Simulation summary

Q: What does r2SCAN on r2SCAN+rVV10 geometries give for a free-standing (110) film of 6 cation layers cut from tetragonal (P42/nmc) ZrO2 (indexed on a 3.6 × 3.6 × 5.2 Å cell, with 1 × (O replaced by NH) on each face per 26 Å² cell) (remark: not checked against measurements; it may have no barrier to the lower form; only metastable)?
A: The surface energy γ (mean of both faces, relative to the crystal and free NH3 and H2O at 0 K) is 2.48 J m-2, the energy above the monoclinic bulk (space group P21/c), with NH₃ and H₂O referenced to the free molecules at 0 K is 763.0 meV per cation and the E_sub per O replaced by NH (referenced to the clean slab, NH₃ consumed, H₂O formed, negative if favored) is 1.005 eV.

Task: estimate the HSE06 on r2SCAN+rVV10 geometries result for a vacuum-separated HfO₂ (101) slab containing 7 cation layers and constructed from the monoclinic structure (space group P21/c) (bare surfaces) (remark: not checked against measurements).
Answer: surface energy γ (mean of both faces) 1.70 J m-2, energy with respect to the bulk monoclinic (P21/c) phase 618.1 meV per cation and absolute vacuum-level difference between the two surfaces 0.00 eV